Calculated properties

Q: What does PBEsol+DMFT give for tetragonal TiCo<sub>4</sub>Al<sub>3</sub> in I4/mmm (pressure: 6 GPa)?
A: The calculated E<sub>g</sub> is 0.0 eV.

Q: What does DFT-HSE06 give for Tl2PdF3Br in Amm2 (+4.5% shear strain between [001] and [100])?
A: The average nearest-neighbor distance is 2.281 angstrom, the smallest first-neighbour distance of palladium is 1.968 angstrom and the longest Pd–neighbour distance in the first coordination sphere is 2.016 angstrom.

Q: What does DFT (LDA) give for GaAlPSb in P3m1 (+3.38% shear strain between [0001] and [11-20])?
A: The wavenumber of the lowest-lying optical phonon at the Brillouin zone centre (negative if imaginary) is 54.20 cm-1.

Q: What does PET-OMAD-S (machine-learned potential) give for orthorhombic NbRuIrCu in Pmmm?
A: The wavenumber of the lowest-lying optical phonon at the Brillouin zone centre (negative if imaginary) is 123.1 cm-1.

Q: What does r2SCAN+D3(BJ) give for trigonal Ta<sub>2</sub>SnS<sub>4</sub>Se<sub>2</sub> in P3m1 (+1.2% isotropic strain within the (0001) plane)?
A: The lattice parameter a is 3.485 angstrom, the c lattice constant is 19.14 angstrom, the D<sub>calc</sub> is 6.327 g/cm3, the average nearest-neighbor distance is 2.565 angstrom, the smallest first-neighbour distance of selenium is 2.673 angstrom and the longest Se–neighbour distance in the first coordination sphere is 2.677 angstrom.

Task: estimate the DFT-HSE06 result for trigonal CdZn<sub>7</sub>O<sub>8</sub> in P3m1.
Answer: V/N 13 A^3/atom

Task: estimate the DFT-r2SCAN result for WMo3Se8 in P-6m2 (-2% biaxial strain in the (0001) plane).
Answer: CBM effective mass 0.49 m_e

Q: What does DFT-HSE06 give for Mg2SnSiN4 in I-42m (+0.5% uniaxial strain along [001])?
A: The V/N is 12 A^3/atom.

Q: What does DFT-PBEsol give for cubic In<sub>2</sub>Bi in Fm-3m (remark: doubtful: differences from other cells or methods may come from unequal k-meshes, smearings or other settings)?
A: The wavenumber of the lowest-lying optical phonon at the Brillouin zone centre (negative if imaginary) is 79.81 cm-1.

Task: estimate the r2SCAN+D3(BJ) result for orthorhombic Ba<sub>3</sub>C in Cmme.
Answer: DOS within ~0.2 eV of E<sub>F</sub> 1.317 states/eV per atom

Task: estimate the MACE-MPA-0 (machine-learned potential) result for orthorhombic TaW<sub>5</sub>Nb in Fmm2 (remark: without LO-TO splitting).
Answer: highest phonon wavenumber at q = 0 (without LO–TO splitting) 221 cm-1

Q: What does r2SCAN+D3(BJ)-ATM give for C6H4INO2 in P-1 (at 1.5 GPa)?
A: The V/N is 11 A^3/atom.

Q: What does DFT-PBEsol give for hexagonal NaAuSe in P6<sub>3</sub>/mmc (constrained to the NaAuTe lattice)?
A: The average nearest-neighbor distance is 2.926 angstrom and the mean distance between the selenium site and the 3 closest atoms is 2.685 angstrom.

Task: estimate the MACE-MPA-0 (machine-learned potential) result for orthorhombic Rh<sub>4</sub>PdNi in Amm2 (remark: without LO-TO splitting).
Answer: highest phonon wavenumber at q = 0 (without LO–TO splitting) 217 cm-1

Task: estimate the vdW-DF2 result for Sc4CoZnAlGa in R3m.
Answer: DOS within ~0.2 eV of E<sub>F</sub> 0.566 states/eV per atom, spin polarization near E<sub>F</sub> 8.39 % and largest single-site spin moment (m<sub>max</sub>) 1.121 μ_B

Q: What does HSE06+D3(BJ) give for rhombohedral Sc<sub>2</sub>GeCl<sub>2</sub> in R-3m?
A: The calculated lowest direct band-gap energy E<sub>dir</sub> is 1.029 eV.

Task: estimate the AK13 result for monoclinic C<sub>20</sub>H<sub>8</sub>S<sub>2</sub> in P2<sub>1</sub>/c (remark: doubtful).
Answer: hole effective mass (harmonic mean over directions) 5.212 m_e

Q: What does WC give for hexagonal Ti<sub>6</sub>Cd<sub>2</sub>P in P-62m (remark: doubtful: it includes the strain energy of another functional's geometry)?
A: The ΔH<sub>f</sub> is -0.3 eV per atom.

Q: What does RPA@PBEsol give for tetragonal CoPtCuAl<sub>5</sub> in P4mm (remark: doubtful: it includes the strain energy of another functional's geometry)?
A: The ΔH<sub>f</sub> is -0.4 eV per atom.

Q: What does DFT-PBEsol give for rhombohedral NaBe<sub>4</sub>P<sub>3</sub> in R-3m (constrained to the NaBe<sub>4</sub>As<sub>3</sub> lattice)?
A: The calculated lowest direct band-gap energy E<sub>dir</sub> is 1.655 eV.

Q: What does r2SCAN+rVV10 give for monoclinic Pb3STeSe in C2/m, #12 (remark: doubtful)?
A: The CBM effective mass is 0.15 m_e.

Q: What does DFT-PBEsol give for tetragonal Sr<sub>2</sub>HfNiO<sub>6</sub> in P4/mmm?
A: The ΔH<sub>f</sub> is -2.5 eV per atom.

Task: estimate the HSE12 result for hexagonal NbIrCo in P6<sub>3</sub>/mmc.
Answer: DOS within ~0.2 eV of E<sub>F</sub> 0.434 states/eV per atom, polycrystalline shear modulus in the Voigt-Reuss-Hill approximation 152.8 GPa, aggregate Young's modulus Y (VRH) 393.5 GPa, C11 539.6 GPa, C12 247.2 GPa and C13 160.2 GPa

Task: estimate the DFT-PBEsol result for hexagonal La<sub>3</sub>IrNi<sub>2</sub>Pb<sub>3</sub> in P-62m ((0001) in-plane biaxial strain of -2.25%, no out-of-plane cell relaxation).
Answer: DOS within ~0.2 eV of E<sub>F</sub> 0.475 states/eV per atom, total energy per atom referenced to zero strain 15.22 meV atom⁻¹ and mean in-plane normal stress in the tension-positive convention -4.954 GPa